First-principles data

cubic Si [Fd-3m, No. 227] (tensile loading in the [210] direction, uniaxial stress state) was studied in DFT-r2SCAN (remark: on a k-mesh that may miss the band edges), where its calculated band gap (at 0% tensile strain) equals 0.80 eV, its calculated band gap (at 1% tensile strain) equals 0.72 eV, its calculated band gap (at 2.5% tensile strain) equals 0.58 eV, its calculated band gap (at 5% tensile strain) equals 0.32 eV, its calculated band gap (at 7.5% tensile strain) equals 0.05 eV and its calculated band gap (at 10% tensile strain) equals 0.00 eV.
Within transition-state theory on rev-vdW-DF2//r²SCAN+rVV10, tetrakis(tert-butoxo)hafnium adsorbed on a full inhibitor layer of bis(dimethylamino)dimethylsilane (bound by SiMe2(NMe2)2 → SiC6H17N2* + ½ H2; 1.9 per nm²), less one molecule per cell, on bare Ru(0001) (1.57 nm² cell) (remark: not checked against measurements; with estimated vibrations) is found to have a Arrhenius activation energy of molecular desorption (250 °C) of 1.08 eV, a log10 of the rate constant of molecular desorption in s⁻¹ (150 °C) of 7.9, a log10 of the rate constant of molecular desorption in s⁻¹ (250 °C) of 10.4 and a log10 of the rate constant of molecular desorption in s⁻¹ (350 °C) of 12.1.
Within r²SCAN on rescaled PBEsol geometries, a free-standing (110) nanofilm (thickness 0.4 nm) of cubic intermetallic CoAl [Pm-3m, No. 221] (2-layer slab) (remark: this method missed its lab check on elements' work functions) is found to have a work function of 4.55 eV.
An ordered monolayer of the carboxylic acid C5H10O2 (R-COOH → RCOO* + ½ H2, R = butyl) on bare Ta(110) (5.21 molecules per nm², 2 per cell) was studied in optB88-vdW on rev-vdW-DF2 geometries (remark: not checked against measurements; a carboxylate has bent over, and binds through its carbon too), where its reaction energy per molecule (from the uncoated surface and the gas, negative if favourable) equals -3.23 eV.